DFT results

formula	symmetry	system	method	remark	defect formation energy [eV]
calcium hexafluorosilicate	Fm-3m	neutral Si vacancy defect, 32-atom cell, chemical potentials of the pure elements	PBEsol	-	21.19
Be12Nb	I4/mmm	neutral Be vacancy defect (10-fold site), in the niobium-rich limit, using a cell of 52 atoms	MS-PBEl	doubtful: it includes the strain energy of another functional's geometry	1.58
HgMnO3	R-3	neutral Hg vacancy, 40-atom cell, from the pure elements	r²SCAN+rVV10	-	2.63
Y4AsPSe2	P2/m	neutral Y vacancy defect (next to 1 As, 2 P and 3 Se), 32-atom cell, chemical potentials of the pure elements	PET-OMat-S (machine-learned potential)	-	2.68
In2AlPAs2	P3m1	neutral In-on-As antisite defect (site 2 of 4), 48-atom cell, chemical potentials of the pure elements	HSE06	doubtful: it includes the strain energy of another functional's geometry	3.31
Ni3Cu2Al	P-3	neutral Ni-on-Al antisite, 36-atom cell, from the pure elements	r²SCAN+rVV10	-	1.79
Sc2Pd5Au5	C2/m	neutral Pd vacancy defect (next to 5 Au, 4 Pd and 3 Sc), 36-atom cell, chemical potentials of the pure elements	PET-OMat-S (machine-learned potential)	-	1.39
Ti2Ni2Ga	P4/mbm	neutral Ti-on-Ga antisite, 30-atom cell, from the pure elements	PBEsol	doubtful	1.23
CsGdTe4	P4/nbm	neutral Gd vacancy, 24-atom cell, from the pure elements	r2SCAN	doubtful	5.84
Y3GaO	Pm-3m	neutral Y vacancy defect, 40-atom cell, chemical potentials of the pure elements	HSE06	doubtful: it includes the strain energy of another functional's geometry	0.32
TiIr2In	I4/mmm	neutral N interstitial defect, 32-atom cell, chemical potentials of the pure elements	PBEsol	-	1.53
Zr3Ta5C8	Cm	neutral Ta vacancy defect (site 2 of 5), 48-atom cell, chemical potentials of the pure elements	PBEsol	-	6.27
SrMg2Ti2O7	Imm2	neutral O vacancy defect (next to 2 Ti), 24-atom cell, chemical potentials of the pure elements	HSE06	doubtful: it includes the strain energy of another functional's geometry	6.12
La2IrPd3Ga4	P-4m2	neutral Pd self-interstitial, 30-atom cell, chemical potentials of the pure elements	PBEsol	-	0.65
ordered Ta0.75Nb0.25Co2	P-4m2	neutral Ta vacancy defect (next to 12 Co, 2 Nb and 2 Ta), 24-atom cell, chemical potentials of the pure elements	PBEsol	-	2.77
La3ZnO6	Cmc21	neutral La vacancy (site 1 of 2), 40-atom cell, from the pure elements	HSE06	doubtful: it includes the strain energy of another functional's geometry	13.72
Zr5AlSb3	P63/mcm	neutral Sb-on-Al antisite, 36-atom cell, from the pure elements	r2SCAN	-	0.01
TiPtAu	I4mm	neutral Pt vacancy defect, 27-atom cell, chemical potentials of the pure elements	SevenNet-0 (machine-learned potential)	-	1.62
Nb3WV2C6	Pm	neutral Nb vacancy defect (site 3 of 3), 24-atom cell, chemical potentials of the pure elements	r²SCAN+SOC	doubtful: it includes the strain energy of another functional's geometry	4.10
ordered ZnS0.125Se0.875	P1	neutral Se vacancy defect (site 1 of 5), 32-atom cell, chemical potentials of the pure elements	LDA	doubtful: it includes the strain energy of another functional's geometry	3.98
In3N2As	Cm	neutral N vacancy defect (site 4 of 4), 36-atom cell, chemical potentials of the pure elements	PET-OMAD-S (machine-learned potential)	-	1.01
Ge2Bi3SbTe8	P1	neutral Te-on-Bi antisite (site 1 of 3), 28-atom cell, from the pure elements	SCAN+rVV10	doubtful: it includes the strain energy of another functional's geometry	1.05
Cs2CoS2F	P-3m1	neutral Co self-interstitial, 24-atom cell, chemical potentials of the pure elements	r²SCAN+rVV10	doubtful: it includes the strain energy of another functional's geometry	1.62
La2MnIr3	R-3m	neutral Ir vacancy, 24-atom cell, from the pure elements	MACE-MPA-0 (machine-learned potential)	-	2.28
Pb2Sn2Se3Te	Pmmm	neutral Te-on-Sn antisite, 32-atom cell, from the pure elements	r2SCAN	doubtful	1.31
NiNb2S6	C2/m	neutral S self-interstitial, 27-atom cell, chemical potentials of the pure elements	r²SCAN+rVV10	-	1.04
SnSi2	P2/m	neutral Sn self-interstitial, in the silicon-rich limit, using a cell of 24 atoms	r2SCAN	doubtful	2.68
Y5Zn2Bi	I4/mcm	neutral Y vacancy (12-fold site), 32-atom cell, from the pure elements	PBEsol	-	2.12
CaY2HfAs4	P2/m	neutral As vacancy defect (next to 2 Ca, 1 Hf and 3 Y), 32-atom cell, chemical potentials of the pure elements	MS-B86bl	doubtful: it includes the strain energy of another functional's geometry	2.55
TaRu3IrCo3	P-4m2	neutral Ir vacancy, 32-atom cell, from the pure elements	r²SCAN+rVV10	-	2.81
cesium hexachlorostannate	P-3m1	neutral Cl vacancy defect, 27-atom cell, chemical potentials of the pure elements	r²SCAN+D3(BJ)	doubtful: it includes the strain energy of another functional's geometry	2.51
CaCuBN	P4/nmm	neutral Cu vacancy defect, 32-atom cell, chemical potentials of the pure elements	LDA	doubtful: it includes the strain energy of another functional's geometry	1.18